Calculated properties

We ran TPSS on zinc-blende CdS (F-43m) and found that its directionally averaged hole effective mass (harmonic mean) is 0.319 m₀. When CdS (P63mc) is measured, the hole mass is 0.8 m_e (300 K).
When α-aluminium sulfide (P6₁, hexagonal) (-1% (0001) biaxial strain) is calculated with PBE (remark: without LO-TO splitting), the highest phonon wavenumber at q = 0 (without LO–TO splitting) is 487 cm^-1.